{"formula": "Ga8Te2Se3S3", "sg": "P1", "case": "neutral gallium-site vacancy (site 5 of 8), relative to the pure elements, supercell of 32 atoms", "xc": "MACE-MPA-0+D3(BJ) (machine-learned potential)", "formation energy [eV]": 2.2}
{"formula": "r-BN", "sg": "R3m", "case": "neutral B interstitial, 50-atom cell, B-rich", "xc": "OFR2", "remark": "doubtful: it includes the strain energy of another functional's geometry", "formation energy [eV]": 6.3}
{"formula": "K2HfPoO6", "sg": "Fm-3m", "case": "neutral Hf-on-K antisite, 30-atom cell, from the pure elements", "xc": "SCAN+rVV10", "remark": "doubtful: it includes the strain energy of another functional's geometry", "formation energy [eV]": -2.3}
{"formula": "Ga8Se5S3", "sg": "P3m1", "case": "neutral selenium-site vacancy (site 4 of 5), relative to the pure elements, supercell of 48 atoms", "xc": "r2SCAN+D3(BJ)", "formation energy [eV]": 3.0}
{"formula": "Mg5Zn", "sg": "P4/mmm", "case": "neutral interstitial hydrogen, zinc-rich, 54 atoms/cell", "xc": "HSE06", "remark": "doubtful: it includes the strain energy of another functional's geometry", "formation energy [eV]": 0.1}
{"formula": "ZrNiInSe3", "sg": "Cmcm", "case": "neutral Ni-on-Zr antisite, 36-atom cell, from the pure elements", "xc": "r2SCAN", "formation energy [eV]": 4.6}
{"formula": "CaCu2In", "sg": "Pmma", "case": "neutral interstitial oxygen, relative to the pure elements, supercell of 32 atoms", "xc": "r2SCAN", "formation energy [eV]": -3.3}
{"formula": "B2PAs", "sg": "Cm", "case": "neutral arsenic-site vacancy, 36-atom supercell under +1.2% (10-10) biaxial strain ({211} of the parent cubic lattice), pure-element chemical potentials", "xc": "PBEsol", "formation energy [eV]": 5.3}